DFT results

ZnCo$_{2}$O$_{4}$ (Fd-3m); PBEsol, harmonic, on the crystal relaxed again in that; highest phonon at Γ with LO-TO splitting: 698 cm⁻¹
monoclinic GaTe (C2/m); RPBE (remark: it relaxed far from the starting structure); highest phonon at Γ with LO-TO splitting: 262 cm⁻¹
rock-salt NaBr (Fm-3m); r2SCAN; highest phonon at Γ with LO-TO splitting: 207 cm⁻¹; LO phonon at Γ: 207 cm⁻¹; vs experimental value: zone-centre LO phonon = 209 cm⁻¹ (infrared reflectivity oscillator fit)
Ba$_{2}$YCu$_{3}$O$_{7}$ (Pmmm); BLYP (remark: the same as without the splitting, since it is a metal in BLYP); highest phonon at Γ with LO-TO splitting: 528 cm⁻¹
Ti$_{2}$InC (P6$_{3}$/mmc); rev-vdW-DF2 (remark: the same as without the splitting, since it is a metal in rev-vdW-DF2); highest phonon at Γ with LO-TO splitting: 635 cm⁻¹
rock-salt YbS (Fm-3m); optB88-vdW (remark: the same as without the splitting, since it is a metal in optB88-vdW); highest phonon at Γ with LO-TO splitting: 222 cm⁻¹; vs experimental value: zone-centre LO phonon = 276 cm⁻¹ (77 K, IR)
ZnO; r²SCAN+D4; highest phonon at Γ with LO-TO splitting: 573 cm⁻¹; vs experimental value: zone-centre LO phonon = 574 cm⁻¹ (wurtzite, A1, bulk sample, Raman spectroscopy)
α′-Ga$_{2}$S$_{3}$ (Cc); PBEsol; highest phonon at Γ with LO-TO splitting: 419 cm⁻¹; vs experimental value: Ga2S3 (γ, F-43m): zone-centre LO phonon = 10.8 THz, or 360 cm⁻¹ (298 K, infrared reflectivity)
Ti$_{3}$AlC$_{2}$ (P6$_{3}$/mmc); PBEsol (remark: the same as without the splitting, since it is a metal in PBEsol); highest phonon at Γ with LO-TO splitting: 673 cm⁻¹
TbMnO3 (Pnma); revPBE+D3; highest phonon at Γ with LO-TO splitting: 666 cm⁻¹
rock salt MnO; PBEsol+U, on the crystal relaxed again in that; highest phonon at Γ with LO-TO splitting: 507 cm⁻¹; LO phonon at Γ: 507 cm⁻¹; vs experimental value: zone-centre LO phonon = 552 cm⁻¹ (infrared reflectivity oscillator fit)
kyawthuite (BiSbO$_{4}$); r²SCAN+D4; highest phonon at Γ with LO-TO splitting: 779 cm⁻¹